{"formula": "Na2CdBr4", "sg": "#65", "case": "neutral interstitial Cd, supercell size: 28 atoms, reference: pure elements", "xc": "PBEsol", "formation energy [eV]": 1.3}
{"formula": "BaAu2O2", "sg": "#141", "case": "neutral Ba vacancy defect, supercell size: 30 atoms, reference: pure elements", "xc": "SevenNet-l3i5 (machine-learned potential)", "formation energy [eV]": 4.5}
{"formula": "Tl2TiFCl4", "sg": "#123", "case": "neutral F vacancy defect, supercell size: 32 atoms, reference: pure elements", "xc": "r²SCAN", "formation energy [eV]": 6.4}
{"formula": "Ta3Nb2CN4", "sg": "#156", "case": "neutral C vacancy defect, supercell size: 40 atoms, reference: pure elements", "xc": "r²SCAN", "formation energy [eV]": 2.1}
{"formula": "Ta2W2MoRu5", "sg": "#10", "case": "neutral Ta vacancy defect, supercell size: 30 atoms, reference: pure elements", "xc": "mBEEF", "remark": "doubtful: it includes the strain energy of another functional's geometry", "formation energy [eV]": 2.1}
{"formula": "ZrPd2Ag", "sg": "#123", "case": "neutral Ag vacancy defect, supercell size: 32 atoms, reference: pure elements", "xc": "r²SCAN", "formation energy [eV]": 1.0}
{"formula": "Sr4Sn2Bi5", "sg": "#2", "case": "neutral Sn vacancy defect, supercell size: 33 atoms, reference: pure elements", "xc": "LDA", "remark": "doubtful: it includes the strain energy of another functional's geometry", "formation energy [eV]": 0.9}
{"formula": "ScMn4Al8", "sg": "#139", "case": "neutral Al-on-Mn antisite, supercell size: 26 atoms, reference: pure elements", "xc": "SevenNet-0 (machine-learned potential)", "formation energy [eV]": 0.2}
{"formula": "SrLaIr4Ge4", "sg": "#123", "case": "neutral Ir-on-Ge antisite (site 1 of 2), supercell size: 30 atoms, reference: pure elements", "xc": "HSE06", "remark": "doubtful: it includes the strain energy of another functional's geometry", "formation energy [eV]": 1.4}
{"formula": "W3VS5Se3", "sg": "#156", "case": "neutral S vacancy defect (site 5 of 5), supercell size: 36 atoms, reference: pure elements", "xc": "rVV10", "formation energy [eV]": 3.4}
{"formula": "Pb4GeTe5", "sg": "C2/m", "case": "neutral Te vacancy (site 2 of 3), 30-atom cell, from the pure elements", "xc": "PBEsol", "formation energy [eV]": 2.0}
{"formula": "Sr2Cu3Al6", "sg": "P31m", "case": "neutral Al-on-Cu antisite, 33-atom cell, from the pure elements", "xc": "r²SCAN", "formation energy [eV]": 0.1}
{"formula": "Ga5AlN3P3", "sg": "#8", "case": "neutral H interstitial, supercell size: 36 atoms, reference: pure elements", "xc": "r2SCAN+rVV10", "formation energy [eV]": 1.8}
{"formula": "Hf2ZrS4Se2", "sg": "#156", "case": "neutral interstitial Hf, supercell size: 36 atoms, reference: pure elements", "xc": "SCAN+rVV10", "remark": "doubtful: it includes the strain energy of another functional's geometry", "formation energy [eV]": -1.5}
{"formula": "Mg5HfAu6", "sg": "#2", "case": "neutral Hf-on-Mg antisite (site 1 of 3), supercell size: 24 atoms, reference: pure elements", "xc": "LDA", "remark": "doubtful: it includes the strain energy of another functional's geometry", "formation energy [eV]": 0.4}
{"formula": "Yb3Pd4", "sg": "#148", "case": "neutral Yb-on-Pd antisite (site 1 of 3), 28-atom cell, Pd-rich growth conditions", "xc": "MACE-MPA-0 (machine-learned potential)", "formation energy [eV]": 3.2}